First-principles data

Q: What does HSE06 ΔSCF on r2SCAN+rVV10 geometries give for a B atom (bonded to 3 Cl, and to O of the surface) of intact adsorbed BCl3 on hydroxylated monoclinic ZrO2(-111), with 4.5 bridging OH per nm² (coverage 0.75 per nm²) (remark: its lab check passed, but had no case like this; a bond of the surface opens)?
A: The B 1s binding energy (referenced to the vacuum level of the adsorbate-free surface, calibrated to one measured line) is 197.96 eV.

Task: estimate the r2SCAN ΔSCF on r2SCAN+rVV10 geometries result for a B atom (in BF2; bonded to 2 F, and to N of the surface) of reacted BF3 (split into BF2 (on Al and N) and F (on Al)) on bare AlN(10-10) (coverage 1.08 per nm²) (remark: its lab check passed, but had no case like this; other products may be lower; less sure, as electrons probably drifted into a level that the hole pulls down).
Answer: B 1s binding energy (referenced to the vacuum level of the adsorbate-free surface, calibrated to one measured line) 199.16 eV